{"compound": "Ca₄CoHf₅Ti₅SbO₂₈", "space_group": "P1", "method": "r2SCAN+rVV10", "enthalpy of formation [eV per atom]": -3.34}
{"compound": "AuGe", "space_group": "Cmcm", "method": "r2SCAN meta-GGA", "enthalpy of formation [eV per atom]": 0.13}
{"compound": "TaV₃O₄(PO₄)₄", "space_group": "I4", "method": "r2SCAN+U", "enthalpy of formation [eV per atom]": -2.51}
{"compound": "MgGe2Te2", "space_group": "P-3m1", "method": "r2SCAN+rVV10", "enthalpy of formation [eV per atom]": -0.37}